First-principles data

| compound | space group | functional | result |
|---|---|---|---|
| orthorhombic GaLu | Cmcm, No. 63 | r²SCAN | mean ε2 over 800–2500 nm (interband only, no Drude term) 25 |
| hexagonal Au6La2Si3 | P-62m, No. 189 | r²SCAN | worst-axis ρ0λ 27.4 ×10⁻¹⁶ Ω m² |
| tetragonal CTe4Y5 | I4, No. 79 | r2SCAN+rVV10 | mean Bader basin volume V_Bader of Y 16.8 Å3; mean Bader basin volume V_Bader of C 24.3 Å3; mean Bader basin volume V_Bader of Te 39.5 Å3 |
| monoclinic AlCs3Ge2O7 | C2/c, No. 15 | r2SCAN shifted to the HSE06 gap | index of refraction for c-polarized light (589 nm) 1.66; refractive index n along [010] at λ = 589 nm 1.67; refractive index at 589 nm normal to the bc plane 1.68 |
| CsAg2Br2Cl | Cmcm | r2SCAN+rVV10 | electron effective mass me* along the b direction 0.37 m_e; electron effective mass along [100] 0.39 m_e; electron effective mass along c 0.42 m_e |
| tetragonal ordered Hf0.5Ti0.5IrCuGa | P-4m2, No. 115 | r²SCAN | dNN(Cu–Ga) 2.60 angstrom; dNN(Ti–Cu) 2.60 angstrom; dNN(Ir–Ga) 2.62 angstrom; dNN(Ti–Ir) 2.62 angstrom; dNN(Hf–Ir) 2.72 angstrom |
| monoclinic C12H12O4 | P21, No. 4 | r2SCAN+rVV10 | E(VB) − E(VB−1) 0.33 eV |
| monoclinic FH6N2Tl | C2/c, No. 15 | r2SCAN+rVV10 | dNN(N–H) 1.01 angstrom; dNN(H–F) 1.87 angstrom; dNN(Tl–N) 2.59 angstrom |
| monoclinic LaMg6Y3 | P21/m, No. 11 | r²SCAN | g(EF) 0.79 per eV per atom |
| orthorhombic Mg5SbY6 | Cmmm, No. 65 | r²SCAN | g(EF) 0.78 per eV per atom |
| monoclinic CaLaO6SbSr | Pc, No. 7 | r²SCAN | mean Bader basin volume V_Bader of Sr 16.6 Å3; mean Bader basin volume V_Bader of Ca 11.0 Å3; mean Bader basin volume V_Bader of La 18.7 Å3; mean Bader basin volume V_Bader of Sb 8.8 Å3; mean Bader basin volume V_Bader of O 14.3 Å3 |
| hexagonal AuLa3Mg3Tl2 | P-62m, No. 189 | r²SCAN | mean Bader basin volume V_Bader of La 26.0 Å3; mean Bader basin volume V_Bader of Mg 10.6 Å3; mean Bader basin volume V_Bader of Au 49.2 Å3; mean Bader basin volume V_Bader of Tl 44.8 Å3 |